## GeO8Si3 in P-4m2, No. 115
rSCAN results
average electron effective mass: 0.58 mₑ

## MoSeTe, two-dimensional crystal, +1.2% biaxial strain in its plane
Stillinger-Weber (force field) results
energy relative to the unstrained structure: 3.499 meV per atom
avg. in-plane σ2D (tension > 0): 1.332 N/m

## cubic SrRuO3 in Pm-3m
DFT-PBEsol results
enthalpy of formation: -1.86 eV atom⁻¹

## SnWO5 in I4mm, at 10 GPa
SevenNet-0 (machine-learned potential) results
volume per atom: 17.1 Å^3/atom

## LiInO2 in I41/amd
DFT (LDA) results
volume per atom: 10.7 Å^3/atom

## FeGaI2O2, two-dimensional crystal
rSCAN results
magnetization M: 0.00 Bohr magnetons per atom

## Al2LuO6Y in P-3m1, No. 164, +1.6% biaxial strain in the (0001) plane
DFT-PBE results
directionally averaged hole effective mass (harmonic mean): 1.164 mₑ
energy relative to the unstrained structure: 3.852 meV per atom
average in-plane normal stress (+ tensile, − compressive): 3.387 GPa

## C5HfSi4 in R3m, No. 160
GFN1-xTB (tight binding) results
remark: doubtful
directionally averaged hole effective mass (harmonic mean): 2.268 mₑ

## BaH6Pb in R-3m, No. 166, at 16 GPa
DFT-PBEsol results
lattice parameter a: 6.522 angstrom
length of lattice vector c: 6.513 angstrom
density: 7.280 g/cc
⟨dNN⟩: 1.954 angstrom
shortest bond length from Ba to its first coordination sphere: 2.350 angstrom
longest Ba–X distance (X = first-shell neighbor): 2.454 angstrom

## MnNiO4Zn in Imma, No. 74
DFT-PBE results
enthalpy of formation: -1.37 eV atom⁻¹

## FeLaS3 in Pm-3m, No. 221
AM05 results
remark: doubtful: it includes the strain energy of another functional's geometry
enthalpy of formation: -1.06 eV atom⁻¹

## V4ZnPbC2 in P-6m2
DFT-PBE results
density of electronic states g(E) within roughly 0.2 eV on either side of the Fermi level: 0.775 states/eV per atom

## LiAlHf2O6 in P4/mmm
DFT-PBE results
volume per atom: 13.1 Å^3/atom

## PdPtTe4 in C2/m, No. 12, -1.6% biaxial strain in the (001) plane
DFT-PBEsol results
density of electronic states g(E) within roughly 0.2 eV on either side of the Fermi level: 0.447 states/eV per atom
energy relative to the unstrained structure: 4.047 meV per atom
average in-plane normal stress (+ tensile, − compressive): -1.730 GPa

## FeO7Rb3Sn2 in C2/c, No. 15
DFT-r2SCAN results
max. atomic spin moment ms: 4.010 μ_B

## Ga2LuO6Y in I-42m, No. 121, at 10 GPa
PW91 results
calculated lowest direct band-gap energy E_dir: 3.772 eV

## Hf2MoS8Sn in P3m1, No. 156
DFT (LDA) results
density of electronic states g(E) within roughly 0.4 eV on either side of the Fermi level: 0.230 states/eV per atom

## NbOS, two-dimensional crystal, -2.4% biaxial strain in its plane
DFT-PBE results
density of electronic states g(E) within roughly 0.2 eV on either side of the Fermi level: 1.171 states/eV per atom
energy relative to the unstrained structure: 21.62 meV per atom
avg. in-plane σ2D (tension > 0): -5.255 N/m

## Ge2Sc2Te5 in P-3m1
DFT (LDA) results
remark: doubtful: it includes the strain energy of another functional's geometry
enthalpy of formation: -0.67 eV atom⁻¹

## vacancy-ordered double perovskite Br6Cs2Pd in Fm-3m, No. 225
DFT-PBEsol results
lowest optical-branch frequency at the BZ center (negative for an imaginary mode): 43.14 cm^-1

## Ba2ZrTiO6 in P4/mmm, at 16 GPa
MACE-MPA-0 (machine-learned potential) results
volume per atom: 13.1 Å^3/atom

## AuKS in Cmcm, No. 63, -2.4% uniaxial strain along [001]
DFT-PBEsol results
calculated lowest direct band-gap energy E_dir: 2.114 eV

## alpha-GeTe in R3m, No. 160, +1.6% biaxial strain in the (0001) plane
DFT-PBE results
lowest optical-branch frequency at the BZ center (negative for an imaginary mode): 73.47 cm^-1

## Li2ZrSO6 in R3
PET-OMat-S+D3(BJ) (machine-learned potential) results
modulus of rigidity (Hill average): 102.5 GPa
Hill-averaged Young's modulus: 251.7 GPa
c11: 277.1 GPa
c12: 49.01 GPa
c13: 118.0 GPa
c33: 269.1 GPa